Computed values

Calculations on Ga<sub>4</sub>Cd (C2/m) with GGA-PBEsol yield a density of electronic states g(E) within roughly 0.2 eV on either side of the Fermi level of 0.347 states/eV per atom, a direction-averaged Drude plasma frequency of 7.538 eV and a product of resistivity and electron mean free path, averaged over directions of 10.38 10⁻¹⁶ Ω m².
With GGA-PBEsol, we obtain for ZrAu<sub>2</sub>Zn (Fm-3m) a density of electronic states g(E) within roughly 0.2 eV on either side of the Fermi level of 0.400 states/eV per atom, a Fermi-surface average of v<sub>F</sub> of 6.804 10⁵ m/s, a direction-averaged Drude plasma frequency of 5.420 eV and a product of resistivity and electron mean free path, averaged over directions of 12.29 10⁻¹⁶ Ω m².
With BLYP, we obtain for Pt2AgZn (P4/mmm) a density of electronic states g(E) within roughly 0.2 eV on either side of the Fermi level of 0.342 states/eV per atom.
Calculations on Sc<sub>6</sub>Sn<sub>2</sub>C (Fm-3m) (fixed Sc<sub>6</sub>Sn<sub>2</sub>O cell) with GGA-PBEsol yield a density of electronic states g(E) within roughly 0.2 eV on either side of the Fermi level of 0.978 states/eV per atom.
Calculations on Al<sub>4</sub>NPSb<sub>2</sub> (Pm) with HSE yield a density of electronic states g(E) within roughly 0.2 eV on either side of the Fermi level of 0.073 states/eV per atom.
Calculations on ZrTaRh<sub>2</sub> (P4/mmm) with r²SCAN yield a density of electronic states g(E) within roughly 0.2 eV on either side of the Fermi level of 0.697 states/eV per atom and a Fermi-surface average of v<sub>F</sub> of 3.453 10⁵ m/s.
With GGA-PBEsol, we obtain for Ge<sub>3</sub>C (P3m1) ((10-10) plane strained biaxially by -0.8%) a density of electronic states g(E) within roughly 0.2 eV on either side of the Fermi level of 0.206 states/eV per atom, a Fermi-surface average of v<sub>F</sub> of 4.561 10⁵ m/s, a direction-averaged Drude plasma frequency of 3.459 eV, a product of resistivity and electron mean free path, averaged over directions of 24.88 10⁻¹⁶ Ω m², a total energy per atom referenced to zero strain of 1.317 meV per atom and an average in-plane stress (σ<sub>xx</sub> + σ<sub>yy</sub>)/2 (tensile > 0) of -1.611 GPa.
With mBEEF, we obtain for ZrTe (P-6m2) a density of electronic states g(E) within roughly 0.2 eV on either side of the Fermi level of 0.145 states/eV per atom.
With HSE, we obtain for VRuO4 (Cmmm) (remark: doubtful: the cells may be in different spin or electronic states, so their differences needn't come from the stated change) a density of electronic states g(E) within roughly 0.2 eV on either side of the Fermi level of 0.314 states/eV per atom.
Calculations on Ga<sub>2</sub>Al<sub>3</sub>N<sub>3</sub>P<sub>2</sub> (R3m) with r²SCAN yield a density of electronic states g(E) within roughly 0.2 eV on either side of the Fermi level of 0.052 states/eV per atom.
Calculations on Nb<sub>3</sub>Ru (Fm-3m) with WC yield a density of electronic states g(E) within roughly 0.2 eV on either side of the Fermi level of 0.533 states/eV per atom, a Fermi-surface average of v<sub>F</sub> of 5.439 10⁵ m/s and a total energy with respect to the P4/mmm structure of 4.83 meV per atom.
Calculations on L12 PtPd<sub>3</sub> with MS-B86bl yield a density of electronic states g(E) within roughly 0.2 eV on either side of the Fermi level of 1.782 states/eV per atom.
Calculations on Hf<sub>2</sub>TaMo<sub>3</sub> (Cmm2) with DFT-LDA yield a density of electronic states g(E) within roughly 0.2 eV on either side of the Fermi level of 1.078 states/eV per atom.
With HSE12, we obtain for LaCuTe (P-6m2) a density of electronic states g(E) within roughly 0.2 eV on either side of the Fermi level of 0.096 states/eV per atom.
With r2SCAN+D3(BJ), we obtain for Pd<sub>4</sub>S (P-42<sub>1</sub>c) a density of electronic states g(E) within roughly 0.2 eV on either side of the Fermi level of 0.485 states/eV per atom.
Calculations on MgZrZn (P4/nmm) (+3.6% biaxial strain in the (001) plane) with HSE yield a density of electronic states g(E) within roughly 0.2 eV on either side of the Fermi level of 0.532 states/eV per atom, a total energy per atom referenced to zero strain of 2.479 meV per atom and an average in-plane stress (σ<sub>xx</sub> + σ<sub>yy</sub>)/2 (tensile > 0) of -0.504 GPa.
With r²SCAN, we obtain for MgZr3N (Pmmm) (at 4 GPa) a density of electronic states g(E) within roughly 0.2 eV on either side of the Fermi level of 0.514 states/eV per atom.
Calculations on ZrV<sub>5</sub>Ga<sub>2</sub>N<sub>2</sub> (Amm2) with GGA-PBEsol yield a density of electronic states g(E) within roughly 0.2 eV on either side of the Fermi level of 0.805 states/eV per atom.
With GGA-PBEsol, we obtain for Mn2Sn (I4/mmm) a density of electronic states g(E) within roughly 0.2 eV on either side of the Fermi level of 1.110 states/eV per atom, a Fermi-surface average of v<sub>F</sub> of 2.190 10⁵ m/s, a spin polarisation in the vicinity of the Fermi level of 40.62 %, an isotropic shear modulus μ (Hill approximation) of 45.43 GPa, a modulus of elasticity (Hill average) of 122.4 GPa and a C<sub>11</sub> of 149.5 GPa.
Calculations on BaAuSi (Pmma) with optPBE-vdW (remark: doubtful) yield a density of electronic states g(E) within roughly 0.2 eV on either side of the Fermi level of 0.402 states/eV per atom.
Calculations on L12 Pt3In (Pm-3m) (+2.25% uniaxial strain along [111], other dimensions held) with r²SCAN yield a density of electronic states g(E) within roughly 0.2 eV on either side of the Fermi level of 0.750 states/eV per atom, a Fermi-surface average of v<sub>F</sub> of 4.053 10⁵ m/s, a total energy per atom referenced to zero strain of 7.996 meV per atom and an applied uniaxial stress (σ > 0 for tension) of 6.737 GPa.
Calculations on CuAl (P4/mmm) with MS-PBEl yield a density of electronic states g(E) within roughly 0.2 eV on either side of the Fermi level of 0.279 states/eV per atom and a Fermi-surface average of v<sub>F</sub> of 9.464 10⁵ m/s.
Calculations on Mg<sub>2</sub>Cu<sub>3</sub>S<sub>4</sub>Te (R3m) (+1.5% uniaxial deformation along [0001]) with GGA-PBEsol yield a density of electronic states g(E) within roughly 0.2 eV on either side of the Fermi level of 0.604 states/eV per atom, a total energy per atom referenced to zero strain of 1.158 meV per atom and an applied uniaxial stress (σ > 0 for tension) of 1.309 GPa.
With SG4, we obtain for AuAlS<sub>2</sub> (I4/mcm) a density of electronic states g(E) within roughly 0.2 eV on either side of the Fermi level of 0.183 states/eV per atom.
Calculations on SrAuZn<sub>2</sub>Sn (Imm2) with DFT-LDA yield a density of electronic states g(E) within roughly 0.2 eV on either side of the Fermi level of 0.427 states/eV per atom.
With PBEsol+D3, we obtain for In<sub>4</sub>NP<sub>2</sub>Sb (P-4m2) a density of electronic states g(E) within roughly 0.2 eV on either side of the Fermi level of 0.115 states/eV per atom.
Calculations on Nb2BP (P63/mmc) with HISS yield a density of electronic states g(E) within roughly 0.2 eV on either side of the Fermi level of 0.209 states/eV per atom, an isotropic shear modulus μ (Hill approximation) of 165.5 GPa, a modulus of elasticity (Hill average) of 402.6 GPa, a C<sub>11</sub> of 393.0 GPa, a C<sub>12</sub> of 131.6 GPa and a C<sub>13</sub> of 157.8 GPa.
With HSE, we obtain for ZrVSi (P4/nmm) a density of electronic states g(E) within roughly 0.2 eV on either side of the Fermi level of 0.353 states/eV per atom.
Calculations on Zr2Nb5 (R-3m) with r²SCAN yield a density of electronic states g(E) within roughly 0.2 eV on either side of the Fermi level of 1.550 states/eV per atom.
With r²SCAN, we obtain for Mo<sub>3</sub>WN<sub>4</sub> (P-6m2) (+1.6% uniaxial deformation along [11-20]) a density of electronic states g(E) within roughly 0.2 eV on either side of the Fermi level of 0.518 states/eV per atom, a total energy per atom referenced to zero strain of 4.262 meV per atom and an applied uniaxial stress (σ > 0 for tension) of 8.221 GPa.
With LDA (VWN), we obtain for Ta<sub>2</sub>Au<sub>3</sub> (P4/nmm) a density of electronic states g(E) within roughly 0.2 eV on either side of the Fermi level of 0.712 states/eV per atom.
Calculations on TiVNb<sub>2</sub>N<sub>2</sub> (Imm2) with r²SCAN yield a density of electronic states g(E) within roughly 0.2 eV on either side of the Fermi level of 0.681 states/eV per atom, a direction-averaged Drude plasma frequency of 3.355 eV and a product of resistivity and electron mean free path, averaged over directions of 13.72 10⁻¹⁶ Ω m².